Calculated properties

compound & symmetry & method & result \\
\hline
InGa₂Ge & R3̄m & r2SCAN & mean Bader charge (In) 0.27 e; mean Bader charge (Ga) 0.09 e; mean Bader charge (Ge) -0.45 e \\
Na₂CePuBr₈ & P2/m & r²SCAN+U & mean Bader charge (Na) 0.89 e; mean Bader charge (Ce) 2.01 e; mean Bader charge (Pu) 1.97 e; mean Bader charge (Br) -0.72 e \\
Ag₂Ta₂(P₂O₇)₃ & P6₃/m & r2SCAN & mean Bader charge (Ag) 0.79 e; mean Bader charge (Ta) 3.18 e; mean Bader charge (P) 3.89 e; mean Bader charge (O) -1.49 e \\
La2Ir4GeP3 & P-4m2 & r2SCAN & mean Bader charge (La) 1.59 e; mean Bader charge (Ir) -0.70 e; mean Bader charge (Ge) 0.39 e; mean Bader charge (P) -0.26 e \\
NiMn₂Fe₃(PO₄)₆ & P1 & r²SCAN+U & mean Bader charge (Ni) 1.58 e; mean Bader charge (Mn) 1.93 e; mean Bader charge (Fe) 2.05 e; mean Bader charge (P) 3.90 e; mean Bader charge (O) -1.46 e \\
type-I clathrate Ge₁₉P₄Br₄ & - & r2SCAN & mean Bader charge (Ge) 0.26 e; mean Bader charge (P) -0.59 e; mean Bader charge (Br) -0.66 e \\
Rb₂Zn₃PtF₁₂ & R3̄m & r2SCAN & mean Bader charge (Rb) 0.94 e; mean Bader charge (Zn) 1.53 e; mean Bader charge (Pt) 2.01 e; mean Bader charge (F) -0.71 e \\
Ba2InSn2 & C2/m & r2SCAN & mean Bader charge (Ba) 1.19 e; mean Bader charge (In) -0.26 e; mean Bader charge (Sn) -1.06 e \\
Ce4Rh12Si & Im-3m & r2SCAN & mean Bader charge (Ce) 1.45 e; mean Bader charge (Rh) -0.59 e; mean Bader charge (Si) 1.27 e \\
Rb₂MoO₂F₄ & Cmc2₁ & r2SCAN & mean Bader charge (Rb) 0.92 e; mean Bader charge (Mo) 2.95 e; mean Bader charge (O) -0.92 e; mean Bader charge (F) -0.74 e \\
NbVO4 & I41md & r²SCAN+U & mean Bader charge (Nb) 2.90 e; mean Bader charge (V) 2.00 e; mean Bader charge (O) -1.23 e \\
Ag₃V₄S₈ & Cm & r2SCAN & mean Bader charge (Ag) 0.45 e; mean Bader charge (V) 1.53 e; mean Bader charge (S) -0.93 e \\
Ca₂LaCBi & P4/mmm & r²SCAN+rVV10 & mean Bader charge (Ca) 1.35 e; mean Bader charge (La) 1.42 e; mean Bader charge (C) -2.16 e; mean Bader charge (Bi) -1.97 e \\
Tm₂CdGe₂ & P4/mbm & r2SCAN & mean Bader charge (Tm) 1.51 e; mean Bader charge (Cd) -0.38 e; mean Bader charge (Ge) -1.32 e \\
Ru₆Ga₅Al & Cmmm & r2SCAN & mean Bader charge (Ru) -0.80 e; mean Bader charge (Ga) 0.54 e; mean Bader charge (Al) 2.07 e \\
VMo₂Rh₉ & P4/mmm & r2SCAN & mean Bader charge (V) 1.29 e; mean Bader charge (Mo) 1.04 e; mean Bader charge (Rh) -0.37 e \\
Sc4AgIn & C2/m & r2SCAN & mean Bader charge (Sc) 0.99 e; mean Bader charge (Ag) -1.93 e; mean Bader charge (In) -1.83 e \\
Y₄RuAu & C2/c & r2SCAN & mean Bader charge (Y) 1.28 e; mean Bader charge (Ru) -2.48 e; mean Bader charge (Au) -2.65 e \\
NbVFe & Imma & r2SCAN & mean Bader charge (Nb) 0.62 e; mean Bader charge (V) 0.29 e; mean Bader charge (Fe) -0.91 e \\
Cr₃Pd₂ & C2/m & r2SCAN & mean Bader charge (Cr) 0.40 e; mean Bader charge (Pd) -0.60 e \\
ScZrAg & Cmcm & r2SCAN & mean Bader charge (Sc) 1.40 e; mean Bader charge (Zr) -0.08 e; mean Bader charge (Ag) -1.32 e \\
LaPt3Ga5 & Pnma & r2SCAN & mean Bader charge (La) 1.64 e; mean Bader charge (Pt) -1.40 e; mean Bader charge (Ga) 0.51 e \\
Co₃OF₅ & P1̄ & r²SCAN+U & mean Bader charge (Co) 1.63 e; mean Bader charge (O) -1.06 e; mean Bader charge (F) -0.77 e \\
YBiO₂F₂ & P4̄m2 & r2SCAN & mean Bader charge (Y) 2.34 e; mean Bader charge (Bi) 2.04 e; mean Bader charge (O) -1.35 e; mean Bader charge (F) -0.84 e \\